Formula & Symmetry & Functional & Superconducting critical temperature Tc (anisotropic Migdal–Eliashberg) [K] \\
\hline
ZrAl & P4/mmm & anisotropic Eliashberg theory in PBEsol & 2.1 \\
TiIn & P4/mmm, no. 123 & anisotropic Eliashberg theory in PBEsol & 0.0 \\
L10 TiGa & - & anisotropic Eliashberg theory in PBEsol & 0.5 \\
SrZnAl3 & I4mm, no. 107 & anisotropic Eliashberg theory in PBEsol & 0.0 \\